Calculated properties

- Sr2Zn4AlGaGe2 in Amm2: vdW-DF3-opt2 average volume per atom 20.0 Å^3/atom
- ZnSc2SeS3 in Cm: r²SCAN ΔE_f -1.57 eV atom⁻¹